{"compound": "orthorhombic Sr2SnBi2 (010)", "space_group": "Cmc2_1, #36", "method": "DFT (LDA)", "surface energy [J/m2]": 0.49}
{"compound": "tetragonal Cu2InAlSe4 (102)", "space_group": "I-4, #82", "method": "DFT-r2SCAN", "surface energy [J/m2]": 0.50}